Calculated properties

clean InAs(001)-β2(2×4), reaction Ga(CH3)3(g) → Ga(CH3)2* + CH3* (dissociative adsorption) at the two atoms of one dimer (bare As and bare As), the dimer is a top one, 2.96 nm² cell by r2SCAN+rVV10 → length of the new Ga-As bond in the product 2.49 Å, length of the new C-As bond in the product 1.98 Å